[DFT (PBEsol)] Al2BN3, freestanding sheet (remark: doubtful: the cell and its end members may not have kept one structure): energy of mixing from BN and AlN as such sheets = 105.0 meV/atom
[DFT (PBEsol)] AlB3N4, sheet (remark: doubtful: the cell and its end members may not have kept one structure): energy of mixing from BN and AlN as such sheets = 261.6 meV/atom